Within r2SCAN, Cs2AsOF5 [I4mm] is found to have a mean phonon frequency (Cs) of 60 cm-1, a mean phonon frequency (As) of 322 cm-1, a mean phonon frequency (O) of 445 cm-1 and a mean phonon frequency (F) of 311 cm-1.
Bi3SbS6 [P21/m] was studied in r2SCAN+rVV10, where its mean phonon frequency (Bi) equals 75 cm-1, its mean phonon frequency (Sb) equals 94 cm-1 and its mean phonon frequency (S) equals 202 cm-1.
Within r2SCAN, ordered Mg0.5Hg0.5S [R3m] is found to have a mean phonon frequency (Mg) of 249 cm-1, a mean phonon frequency (Hg) of 57 cm-1 and a mean phonon frequency (S) of 237 cm-1.
Within r2SCAN+rVV10, Cs7Cd3Br13 [I4/mcm] is found to have a mean phonon frequency (Cs) of 52 cm-1, a mean phonon frequency (Cd) of 105 cm-1 and a mean phonon frequency (Br) of 83 cm-1.